rhombohedral AlNZr2 in R-3m, no. 166, (11-20) surface plane, film thickness 4.8 Å / r2SCAN meta-GGA / nearest-neighbor distance averaged over all atoms: 2.324 Å / vertical distance between the film's topmost and bottommost nuclei: 3.129 Å / shortest nearest-neighbor distance: 2.101 Å
Tl2SiSe3 in P-1, neutral Se-on-Tl antisite (8-fold site), 36-atom cell / r²SCAN+rVV10 (remark: doubtful) / computed widest DOS gap near the Fermi level EF: 1.165 eV [experiment: undoped Tl2SiSe3 (phase not stated): band gap = 2.1 eV]
monoclinic Al2GaInO6 in C2/c, no. 15 / rMS-RPBEl (remark: doubtful: it includes the strain energy of another functional's geometry) / ΔHf: -2.15 eV per atom
monoclinic Rb2S6Tb3Tl in C2/m, no. 12 / HSE06 hybrid DFT / computed Eg: 3.05 eV
AuCuSi2Y, slab cut parallel to the (100) plane, thickness ~10 Å, Cd replacing the outermost Au atoms / r2SCAN meta-GGA / computed Eg: 0.00 eV
tetragonal Ge2Pd7Sn in I4/mmm, no. 139, (100) surface plane, film thickness 8.0 Å / rev-vdW-DF2 (remark: doubtful: it includes the strain energy of another functional's geometry) / surface energy γ: 1.40 J m-2
IrCoNi2Al4 in R-3m, neutral Co-on-Ni antisite, 32-atom cell, from the pure elements / GGA-PBEsol / energy of formation: 0.02 eV
hexagonal Al3Ge2NiY3 in P-62m, no. 189, (10-10) surface plane, film thickness 11.9 Å / HSE12s / work function φ: 3.04 eV